Calculated properties

| formula | symmetry | theory | result |
|---|---|---|---|
| In3Se4 | R-3m | r²SCAN+rVV10, for the best-conducting or the mean polarisation | photon energy at which the imaginary part of the interband dielectric function reaches 1 (highest-conductivity polarization or polarization average) 1.10 eV |
| TaCu2RbSe4 | Ama2 | DD-RSH-CAM with spin-orbit coupling | calculated bandgap energy 3.19 eV |